Simulation summary

An O atom occupying a N lattice site paired with a Si atom occupying an Al lattice site in wurtzite AlN (#186) (charge -1, spin 1/2, about Cs symmetry, nucleus: Al with 4 N at 1.86 to 1.89 Å, 3.04 Å from the atom with the most spin, mean of 2 alike) was studied in PBEsol on HSE06 geometries (remark: the isotropic part lacks core polarization), where its a_iso(²⁷Al) equals 26.8 MHz and its ²⁷Al anisotropic hyperfine constant b (A∥ = a + 2b) equals 0.94 MHz.
A Cl atom occupying an O lattice site paired with a Zn atom occupying an Al lattice site in α-Al2O3 (#167) (charge +1, spin 1/2, about C1 symmetry, nucleus: Al with 5 O at 1.78 to 2.03 Å and 1 Cl at 2.25 Å, 2.03 Å from the atom with the most spin) was studied in HSE (remark: the isotropic part lacks core polarization), where its a_iso(²⁷Al) equals -10.1 MHz and its ²⁷Al anisotropic hyperfine constant b (A∥ = a + 2b) equals 0.85 MHz.